Calculated properties

| Formula | Space group | Case | Method | Result |
|---|---|---|---|---|
| ordered Sn0.2Si0.8 | Cm, monoclinic | +1.2% biaxial strain in the (001) plane | PBEsol | length of lattice vector a 6.993 Å; unit cell dimension b 4.047 Å; c lattice constant 16.46 Å; theoretical density 3.328 g/cm3; mean nearest-neighbor separation 2.401 Å; shortest Sn–neighbor distance in the first coordination shell 2.526 Å |
| ordered FeGe0.5Si0.5 | P-6m2, hexagonal | - | PBEsol | length of lattice vector a 4.868 Å; c lattice constant 7.674 Å; theoretical density 6.718 g/cm3; mean nearest-neighbor separation 2.374 Å |